First-principles data

Q: What does r2SCAN give for Ba$_{2}$Ga$_{2}$O$_{5}$ in Imma?
A: The K is 116 GPa.

Task: estimate the r2SCAN result for NiHf$_{2}$S$_{4}$ in Cm.
Answer: √⟨u_a²⟩ of Ni at 298 K 0.084 angstrom, RMS atomic displacement (Ni, b axis, 298 K) 0.085 angstrom, u$_{rms}$ of Ni along c at 298 K 0.092 angstrom, √⟨u_a²⟩ of Hf at 298 K 0.080 angstrom, RMS atomic displacement (Hf, b axis, 298 K) 0.072 angstrom and u$_{rms}$ of Hf along c at 298 K 0.072 angstrom

Task: estimate the r2SCAN result for Sr$_{3}$Ga$_{2}$N$_{4}$ in Pnna.
Answer: high-frequency dielectric constant 5.53, lattice contribution to the static dielectric constant 16.4, refractive index 2.35, Δn 0.123, reflectivity below the band gap 0.163 and α$_{e}$ 20.9 Å³ per formula unit

Q: What does r²SCAN+U give for Fe$_{3}$OF$_{5}$ in C2/m (at T = 600 K)?
A: The cubic-to-harmonic force ratio in percent at classical thermal displacements is 29, the percentage contribution of four-phonon processes to the scattering of heat-carrying phonons is 15 and the percentage contribution of tunneling to thermal conductivity is 25.

Q: What does r2SCAN give for LiMo$_{2}$O$_{5}$(AsO$_{4}$) in Pmmn?
A: The high-frequency dielectric constant is 3.33, the lattice contribution to the static dielectric constant is 4.95, the refractive index is 1.82, the Δn is 0.190, the reflectivity below the band gap is 0.085 and the α$_{e}$ is 19.2 Å³ per formula unit.

Q: What does r2SCAN give for CuZnSnO$_{4}$ in Imma (at T = 300 K)?
A: The median phonon mean free path for heat conduction is 130 nm, the median group velocity v$_{g}$ of the heat carriers is 3.0 km/s and the median heat-carrier lifetime is 34 ps.

Task: estimate the PBEsol+SOC result for YPt$_{5}$Sb in P4/mmm.
Answer: ω$_{p}$ (E ∥ a) 2.0 eV and ħω_p,c 2.7 eV

Q: What does r2SCAN give for ordered Ge$_{0.25}$Si$_{0.75}$ in P$\bar{4}$m2?
A: The mean linear CTE at room temperature is 3.7 ×10⁻⁶ K⁻¹, the average linear CTE (300–1000 K) is 4.6 ×10⁻⁶ K⁻¹, the direction-averaged linear thermal expansivity at room temperature from a full quasi-harmonic calculation is 3.7 ×10⁻⁶ K⁻¹, the average Gruneisen parameter at room temperature is 0.60, the (∂P/∂T)_V at room temperature is 0.98 MPa/K and the relative volume increase due to zero-point motion is 0.46 % of volume.

Task: estimate the r²SCAN+rVV10 result for ZnMnTe$_{2}$ in R3m.
Answer: first moment of the normalized zinc partial phonon density of states 135 1/cm, first moment of the normalized manganese partial phonon density of states 161 1/cm and first moment of the normalized tellurium partial phonon density of states 107 1/cm

Q: What does HSE06+SOC give for ordered AlSb$_{0.5}$P$_{0.5}$ in I$\bar{4}$2d?
A: The a-axis electrical conductivity per relaxation time σ/τ of the undoped material at 900 K is 0.00021 ×10¹⁸ per Ω m s and the intrinsic c-axis conductivity normalised by the relaxation time τ at 900 K is 0.00017 ×10¹⁸ per Ω m s.

Q: What does r²SCAN+rVV10 give for ordered CdTe$_{0.2}$Se$_{0.8}$ in P3m1 (at T = 300 K)?
A: The cubic-to-harmonic force ratio in percent at classical thermal displacements is 25, the percentage contribution of four-phonon processes to the scattering of heat-carrying phonons is 32 and the percentage contribution of tunneling to thermal conductivity is 5.

Task: estimate the r²SCAN+SOC result for free holes in PdSeO$_{4}$ in C2/c (remark: The undoped crystal's own electrons and holes change the coefficient by 10 μV/K or more up to 10¹⁸ per cm³ at 900 K, and the second set's often at heavier doping and lower temperature too. Those values hang on the gap, and on giving electrons and holes the same relaxation time. r2SCAN usually makes a gap too narrow. HSE06 gives these bands a gap of 3.26 eV; The holes are so heavy that they may hop rather than move in bands, which the calculation assumes).
Answer: thermopower S with 1e+18 carriers/cm³ at room temperature 762 μV K⁻¹, thermopower S with 1e+19 carriers/cm³ at room temperature 563 μV K⁻¹, thermopower S with 1e+20 carriers/cm³ at room temperature 366 μV K⁻¹ and thermopower S with 1e+21 carriers/cm³ at room temperature 177 μV K⁻¹